Calculated properties

- IGZO (ZnInGaO4) (R3m, no. 160), arsenic-on-gallium substitution, ordered host, 1×10²⁰ defects per cm³ in charge state 0: HSE06 (partly with r2SCAN force constants) + T-matrix and Boltzmann transport (remark: the same calculation in r2SCAN missed its lab check; the real, disordered material conducts heat much less well) average phonon-defect relaxation rate 1/τ at 0.5 THz, force-constant change only 0.072 ns⁻¹, average phonon-defect relaxation rate 1/τ at 1 THz, force-constant change only 1.6 ns⁻¹, average phonon-defect relaxation rate 1/τ at 1.5 THz, force-constant change only 17 ns⁻¹
- the reaction Ta((CH3)3CN)(N(CH3)2)3* → Ta(N(CH3)2)3* + (CH3)3CN* on N-terminated ε-TaN(10-11): RPBE//rev-vdW-DF2 (remark: this method puts whole depositions too far uphill) reaction energy at infinite separation of the adsorbed species -1.30 eV
- fluorinated m-ZrO2(-111), F areal density 18.0 × 10¹⁴ cm⁻², ligand transfer F* + Si(CH3)3(NMe2) → NMe2* + SiF(CH3)3, which hands NMe2 to a top Zr atom (originally bonded to 5 F and 3 O), 1.33 nm^2 surface supercell: r2SCAN+rVV10 (remark: the starting site has a lower form; the surface is metastable, as it has a lower form) Bader atomic charge of the reacting zirconium atom in the transition-state structure 2.73 e, Bader atomic charge of the reacting fluorine atom in the transition-state structure -0.82 e, Bader atomic charge of the reacting silicon atom in the transition-state structure 2.96 e, Bader atomic charge of the reacting nitrogen atom in the transition-state structure -1.26 e
- zinc-blende BP (F-43m), Ti on B's site: DD-RSH-CAM (remark: a lower state may be missing; a charge may not be stable; a further charge may be stable; this method missed its lab check) minimum stable charge state -1 e
- the reaction Rh(acac)(CO)2* → Rh(CO)2* + acac* on Rh(111) precovered with 6.4 CH3 per nm², 1.57 nm² cell, acac: acetylacetonate: r2SCAN+rVV10//rev-vdW-DF2 (remark: the same calculation in rev-vdW-DF2 missed its lab check on clean surfaces' barriers; DFT didn't follow the whole path; the slab's lower magnetic state isn't used) barrier height from the adsorbed reactant to the transition state 2.59 eV, change in apparent activation energy relative to the clean surface, both measured from the gas phase 2.68 eV
- the reaction Co(tmeda)Cl2* + Si* → Co(tmeda)Cl* + SiCl* on Co/Si-terminated CoSi2(110), tmeda: tetramethylethylenediamine: harmonic transition-state theory on optB88-vdW//rev-vdW-DF2 (remark: the same calculation in rev-vdW-DF2 missed its lab check on barriers) log10 k_fwd (s⁻¹ per site, unit coverages) at 200 °C 7.8, log10 k_fwd (s⁻¹ per site, unit coverages) at 300 °C 8.7, log10 k_fwd (s⁻¹ per site, unit coverages) at 400 °C 9.4, log10 of the backward rate constant in site⁻¹ s⁻¹ at 300 °C and unit coverages 0.5
- reaction CH3OH* → CH3* + OH* on Ru(10-15) precovered with 2.2 tmm per nm², 1.35 nm² cell, tmm: trimethylenemethane: harmonic transition-state theory on optB88-vdW//rev-vdW-DF2 (remark: the same calculation in rev-vdW-DF2 missed its lab check on clean surfaces' barriers; the layer rearranges into a lower form than its reference; the layer has a lower arrangement that the search missed; counts from the reactant's rearranged layer; the search may have missed a lower arrangement of the layer) log10(k1/s⁻¹), forward step, T = 200 °C -2.0, log10(k1/s⁻¹), forward step, T = 300 °C 0.5, log10(k1/s⁻¹), forward step, T = 400 °C 2.3
- fluorinated m-HfO2(-111), F areal density 18.3 × 10¹⁴ cm⁻², reaction Hf* + F* + Ga(NMe2)3(g) → Hf(NMe2)* + GaF(NMe2)2(g) at a top Hf atom (originally bonded to 6 F; already out on the surface, 6.3 Å from its lattice site), restructured surface, 1.31 nm² supercell: r2SCAN+rVV10 (remark: not checked against measurements; includes a rearrangement of the surface; the surface has many rebuilt forms, and lower ones may exist; the surface is metastable, as it has a lower form) reaction energy of the ligand's uptake 0.01 eV